LAK on r²SCAN geometries predicts that a Zn atom (bonded to 5 O; to 3 O without the defect; 2.26 Å from the defect) at an O vacancy holding one H (charge +1; as H on metal; the missing O was bonded to 1 In and 3 Zn; nearest metals Zn at 1.9 Å, Zn at 2.3 Å, In at 2.6 Å, Zn at 2.9 Å and Ga at 3.2 Å) in amorphous InGaZnO4 (cooled at 270 K/ps) (remark: such values missed their lab check; a learned potential made the glass; includes a lasting rearrangement of the glass) has a quadrupole coupling C_Q of ⁶⁷Zn of 28.8 MHz.